formula; space group; system; theory; remark; result
La4InGa2; R-3m, #166; magnesium replacing indium, substitution level 1/4; r2SCAN meta-GGA; -; substitutional energy 0.73 eV
Li2H8AsPC2O6; P21, #4; -; DFT (PBEsol); -; conduction-band effective mass 0.63 m_0
Pt9Pd2Au; P4/mmm; neutral Pd-on-Pt antisite (site 2 of 4), 24-atom cell, from the pure elements; HSE06 hybrid DFT; doubtful: it includes the strain energy of another functional's geometry; formation energy E_f -0.05 eV
Hf2Nb2CN2; Imm2, #44; (010) surface, d_slab = 11.2 Å; DFT (PBEsol); -; work function Φ 3.35 eV
Al5BN3As3; P3m1, #156; neutral vacant nitrogen site (site 1 of 3), 48-site supercell, all Δμ = 0 relative to the elemental phases; vdW-DF3-opt1; doubtful: it includes the strain energy of another functional's geometry; formation energy E_f 3.34 eV
Ba4SrCaO6; C2/m, #12; -; r2SCAN meta-GGA; -; "mean interatomic distance between strontium and its 6 nearest neighbouring atoms 2.633 Å; mean interatomic distance between calcium and its 6 nearest neighbouring atoms 2.543 Å"
K2PtI3Br; Amm2, #38; -; DFT (PBEsol); -; conduction-band effective mass 0.55 m_0
aluminium monotelluride (AlTe); C2/m, #12; -; r2SCAN+rVV10; -; volume 31.4 Å³ per atom
barium zinc oxysulfide (BaZnOS); Pca21, #29; neutral vacant barium site, simulation box of 32 atoms; r2SCAN meta-GGA; -; "mean outward displacement of first-shell atoms from the defect site 0.013 Å; maximum host-atom displacement 0.678 Å"
gold (Au); C2/m, #12; (100) surface, d_slab = 8.9 Å; HISS+SOC; -; electronic density of states near the Fermi level (within about 0.4 eV) 0.275 states/eV per atom
Ti3Mo2Si3C8; P3m1; -; DFT (PBEsol); -; formation energy 0.09 eV per atom
Sc3AsTe3; P21/m; neutral As vacancy, 28-atom cell; MS-PBEl; -; electronic density of states near the Fermi level (within about 0.4 eV) 0.255 states/eV per atom
Sr2Cu4GeAs3; P-4m2; neutral Sr vacancy, 30-atom cell, from the pure elements; r2SCAN meta-GGA; -; formation energy E_f 3.81 eV
WSnS4; Cm, #8; tantalum replacing tungsten, substitution level 1/6; r2SCAN+rVV10; -; "a-axis lattice constant 12.15 Å; lattice constant b 3.383 Å; c-axis lattice parameter 6.248 Å; average nearest-neighbor distance at the 6-coordinate dopant site 2.481 Å; ΔV_atom/V_atom 0.658 %"
Al4Zr2C5; R-3m, #166; bismuth replacing zirconium, substitution level 1/6; SCAN; doubtful: it includes the strain energy of another functional's geometry; substitutional energy 7.62 eV
CaIr2Sn2; P4/nmm; neutral Ir vacancy (4-fold site), 30-atom cell, from the pure elements; optB86b-vdW; doubtful: it includes the strain energy of another functional's geometry; formation energy E_f 0.48 eV